First-principles data

muriate of potash (110) surface, 8.8 Å thick layer; PET-OMat-S+D3(BJ) (machine-learned potential); specific surface energy: 0.36 J m⁻² [experimental value: KCl (Fm-3m): mean surface energy 0.11 J/m² (298 K)]
cubic barium difluoride (111) surface (space group Fm-3m), 18.0 Å thick layer; DFT (PBE); specific surface energy: 0.28 J m⁻² [experimental value: surface energy 0.28 J/m² ((111) face, extrapolated to 0 K, cleavage or contact angle)]
hafnium orthosilicate (110) surface (space group F-43m), 11.7 Å thick layer; DFT (LDA) (remark: doubtful: it includes the strain energy of another functional's geometry); specific surface energy: 1.66 J m⁻²
wurtzite aluminium arsenide (10-10) surface (space group P63mc), 7.0 Å thick layer; revPBE (remark: doubtful: it includes the strain energy of another functional's geometry); specific surface energy: 0.59 J m⁻²
Nb2Se3 (010) surface (space group P21/m), 5.2 Å thick layer; DFT (PBE); specific surface energy: 0.67 J m⁻²
AlN (space group F-43m), (110) surface, 20.1 Å film; CHGNet 0.3.0 (machine-learned potential); specific surface energy: 1.64 J m⁻²
PbFCl-type zirconium oxide sulfide (100) surface, 3.6 Å thick layer; DFT (LDA) (remark: doubtful: it includes the strain energy of another functional's geometry); specific surface energy: 0.95 J m⁻²
alpha-strontium disilicide (001) surface, 6.5 Å thick layer; DFT (PBEsol); specific surface energy: 0.94 J m⁻²